DFT results

LaAgAuGa2 (space group P4/nmm, No. 129) was studied in SevenNet-0 (machine-learned potential), where its formation energy from the elements equals -0.54 eV per atom.

InGa3As3Sb (space group R3m, No. 160) was studied in PBEsol, where its formation energy from the elements equals -0.17 eV per atom.

SnSb3 (space group R-3m, No. 166) was studied in revTPSS, where its formation energy from the elements equals -0.03 eV per atom.

Ba3SrSn2O6 (space group P-3m1, No. 164) was studied in SevenNet-0 (machine-learned potential), where its formation energy from the elements equals -2.29 eV per atom.

NbTi3P2 (space group I4mm, No. 107) was studied in r2SCAN, where its formation energy from the elements equals -1.07 eV per atom.

Within PBEsol, MnNbRh2 (space group P4/mmm, No. 123) is found to have a formation energy from the elements of -0.24 eV per atom.

Ag4Cd4Bi (space group I4/mmm) was studied in r2SCAN, where its formation energy from the elements equals 0.03 eV per atom.

Within PBEsol, Ni2AuBi (space group F-43m, No. 216) is found to have a formation energy from the elements of 0.32 eV per atom.